Simulation summary

When an O atom (neighbours Zn at 2.00 Å (which has 4 O), Zn at 2.04 Å (4 O), In at 2.14 Å (5 O), In at 2.20 Å (4 O); 3.53 Å from the defect) at an O vacancy holding one H (charge 0; as H on metal; the missing O was bonded to 3 In and 1 Zn; nearest metals In at 1.8 Å, Zn at 2.2 Å, In at 2.5 Å, In at 2.7 Å and In at 2.8 Å) in amorphous InGaZnO4 of low density (5.53 g/cm³) is calculated with r²SCAN (remark: not checked against measurements; a learned potential made the glass; it may ionize in a larger cell; this form is never the stable one in HSE06), the one-third of the trace of the ¹⁷O hyperfine tensor is -88.0 MHz, the smallest-magnitude principal value of the ¹⁷O hyperfine tensor is -74.0 MHz, the ¹⁷O HFC tensor principal value of intermediate magnitude is -74.0 MHz and the principal ¹⁷O hyperfine coupling constant of largest magnitude is -115 MHz.